DFT results

Task: estimate the Stillinger-Weber (force field) result for CdZn5S4TeSe [Cm].
Answer: V/N 22.6 Å^3/atom

Task: estimate the GGA-PBE result for a rhombohedral AgInSTe(11-20) slab [No. 160] (film thickness 5.9 Å).
Answer: D(E) averaged from about 0.2 eV below to about 0.2 eV above E_F 0.607 states/eV per atom

Q: What does HSE give for a 2D sheet of rhombohedral Zn2PBr [No. 160] (2 layers thick) (remark: doubtful)?
A: The E_vac − E_CBM is 3.65 eV.

Task: estimate the GGA-PBE result for the neutral Mg vacancy (VMg) in chalcopyrite MgSnP2 (32-atom supercell, referenced to the pure elements) (remark: doubtful).
Answer: defect formation enthalpy ΔH_f 3.97 eV

Task: estimate the GGA-PBEsol result for ZrTiSi4 [F222] (remark: doubtful: it includes the strain energy of another functional's geometry).
Answer: heat of formation -0.63 eV per atom

Q: What does HSE06@PBE give for a monoclinic InGaO3(100) slab (film thickness 12.7 Å)?
A: The ionisation energy is 7.95 eV.

Q: What does GGA-PBE give for substitutional N on the O site (NO) (4-fold site) in rhombohedral indium aluminum oxide (InAlO3) [No. 155] (16.7% N doping)?
A: The total magnetic moment per cell is 1 μ_B.

Q: What does GGA-PBEsol give for substitutional Nb on the Ti site (NbTi) in orthorhombic Ti2SiGe [No. 65] (25% Nb doping)?
A: The lattice parameter a is 3.606 angstrom, the unit-cell parameter b is 4.488 angstrom, the c is 7.508 angstrom, the average bond length at the dopant site (12 nearest neighbors) is 2.813 angstrom and the change in cell volume per atom is 2.287 %.

Q: What does MACE-MPA-0 (machine-learned potential) give for a neutral Sn-on-Pt antisite (SnPt) in hexagonal Pt-Sn compound Pt2Sn3 [No. 194] (30-site supercell, μ_Pt at the Pt-rich limit)?
A: The defect formation enthalpy ΔH_f is 2.62 eV.

Task: estimate the LDA result for an orthorhombic TiGeSi(010) slab [No. 43] (film thickness 10.7 Å).
Answer: calculated energy band gap 0.00 eV

Q: What does r²SCAN give for a rhombohedral CuZnSTe(11-20) slab [No. 160] (film thickness 7.6 Å) (remark: doubtful: the gap is so narrow that the bands may be crossed or inverted)?
A: The calculated min. direct gap is 0.216 eV.

Q: What does GGA-PBE give for substitutional Bi on the Sn site (BiSn) (site 1 of 2) in triclinic Sn2Si4CGe5 [No. 1] (1 out of 4)?
A: The D(E) averaged from about 0.4 eV below to about 0.4 eV above E_F is 0.158 states/eV per atom.

Q: What does r²SCAN give for substitutional S on the N site (SN) in rhombohedral Hf2CN [No. 166] (1 out of 7) (remark: doubtful)?
A: The energy of substitution is 2.38 eV.

Q: What does GGA-PBE give for Cd substituting for In in a sheet of InGaSeTe (11.1% Cd)?
A: The geometric thickness (center to center of the outermost atoms) is 5.414 angstrom, the average bond length at the dopant site (4 nearest neighbors) is 2.779 angstrom and the relative change in area per atom is -1.994 %.

Task: estimate the GGA-PBE result for tetragonal hafnium titanium nitride (Hf2TiN3) [No. 139].
Answer: heat of formation -1.74 eV per atom

Task: estimate the GGA-PBEsol result for the (10-10) surface of Hf3As2S3 [P-62m] (6.2 Å film).
Answer: E_vac − E_CBM 3.57 eV

Task: estimate the GGA-PBEsol result for a cubic Ni-Ag compound NiAg(110) slab [No. 221] (film thickness 12.7 Å).
Answer: WF 4.82 eV

Task: estimate the r²SCAN result for rhombohedral lithium silver oxide (LiAg3O2) [No. 166].
Answer: B_0 75 GPa

Task: estimate the GGA-PBEsol result for a B2 YRh(110) slab [No. 221] (film thickness 7.2 Å).
Answer: D(E) averaged from about 0.2 eV below to about 0.2 eV above E_F 0.644 states/eV per atom

Task: estimate the r2SCAN+D3(BJ) result for substitutional As on the Se site (AsSe) in hexagonal WSeTe [No. 186] (1 out of 8).
Answer: energy of substitution 1.39 eV

Task: estimate the LDA result for a monoclinic Li-Mg-Sn compound LiMg2Sn(010) slab [No. 8] (film thickness 8.3 Å).
Answer: WF 3.76 eV

Task: estimate the GGA-PBEsol result for cubic titanium orthosilicate [No. 216].
Answer: static dielectric constant 4.9
In the lab, Ti0.5Si0.5O2 (alloy) shows a static permittivity of 23 (sol-gel film calcined at 600 C, 0.5 kHz to 13 MHz, approximate).

Task: estimate the r2SCAN+D3(BJ)-ATM result for a trigonal Ga2AsSb(11-20) slab [No. 156] (film thickness 4.2 Å).
Answer: E_vac − E_CBM 3.75 eV

Task: estimate the GGA-PBE result for Cl substituting for Te in NiAs-type ZrTe [P63/mmc] (1 in 18).
Answer: energy of substitution 0.69 eV

Task: estimate the vdW-DF-cx result for orthorhombic Mg2Zn2SnSiO8 [No. 44].
Answer: calculated energy band gap 1.79 eV

Q: What does GGA-PBE give for the (010) surface of Cd5HgSe3Te3 [Cm] (6.7 Å film)?
A: The calculated energy band gap is 1.31 eV.

Q: What does GGA-PBEsol give for a slab cut parallel to the (001) plane of Ru-Al compound Ru2Al3 (about 14 Å thick, with germanium in place of the outermost aluminum)?
A: The WF is 4.47 eV.

Q: What does r2SCAN+SOC give for a fcc palladium(001) slab (film thickness 9.8 Å)?
A: The D(E) averaged from about 0.2 eV below to about 0.2 eV above E_F is 1.913 states/eV per atom.

Task: estimate the rev-vdW-DF2 result for a neutral native S interstitial (S_i) in trigonal Mo2STe3 [No. 156] (cell size N_atoms = 24).
Answer: max. displacement of host atoms 1.573 angstrom

Q: What does GGA-PBEsol give for Cu3Ni [Pm-3m]?
A: The lattice parameter a is 3.536 angstrom, the ρ_calc is 9.366 g/cc, the ⟨d_NN⟩ is 2.500 angstrom and the minimum atomic pair distance r_min is 2.500 angstrom.

Task: estimate the MACE-MPA-0 (machine-learned potential) result for rhombohedral Ni-Cu-Al compound NiCu2Al4 [No. 160].
Answer: lowest optical phonon frequency at Γ (imaginary shown as negative) 63.62 cm⁻¹

Q: What does r²SCAN give for trigonal TiSTe [No. 156]?
A: The ⟨v_F⟩ is 2.616 10⁵ m/s.